Simulation summary

Ga4AlP2Sb3 [R3m], Cd substituting for Ga (site 3 of 4), 1 in 16 | PBEsol+D3(BJ) (remark: doubtful: it includes the strain energy of another functional's geometry) | energy of substitution: 0.4 eV
LiAlMo₂O₈ (lithium aluminum molybdate) [P1̄, #2], molybdenum-site tantalum (site 1 of 2), 1 in 8 | HSE | energy of substitution: -0.5 eV
Sc9ZrAl2 [P4/mmm], In substituting for Al, 1 in 4 | GGA-PBEsol | energy of substitution: -0.3 eV
AgC₂N₂H₄S [P1̄, #2], silver-site cadmium, 1 in 6 | AM05 (remark: doubtful: it includes the strain energy of another functional's geometry) | energy of substitution: 0.7 eV
Sr₄In₂N [I4₁/amd, #141], nitrogen-site boron, 1 in 4 | GGA-PBEsol (remark: doubtful: a missing or small moment may come from starting with too little spin, or none) | energy of substitution: 4.6 eV
TiNb3C2As2 [P3m1], Zr substituting for Ti, 1 in 4 | GGA-PBEsol | energy of substitution: 0.0 eV
Ba₂ZnO₃ [C2/c, #15], oxygen-site hydrogen (site 1 of 4), 1 in 12 | MACE-MPA-0 (machine-learned potential) | energy of substitution: 3.6 eV
SrRh6Sb3As [P-6m2], Ni substituting for Rh (11-fold site), 1 in 18 | HSE | energy of substitution: 1.0 eV
Cu3VS3Te [R3m], As substituting for Te, 1 in 4 | PET-MAD-S 1.6 (machine-learned potential) | energy of substitution: 0.7 eV
Ta₂Nb₂TiC₅ [R3m, #160], niobium-site hafnium (site 2 of 2), 1 in 8 | r²SCAN+SOC (remark: doubtful: it includes the strain energy of another functional's geometry) | energy of substitution: -0.8 eV
AlB2-type MnB2 [P6/mmm], Mg substituting for Mn, 1 in 8 | MS1 (remark: doubtful: it includes the strain energy of another functional's geometry) | energy of substitution: 0.9 eV
Cs₂ZrBr₅I [I4mm, #107], cesium-site potassium, 1 in 8 | r²SCAN+D3(BJ)-ATM | energy of substitution: 0.5 eV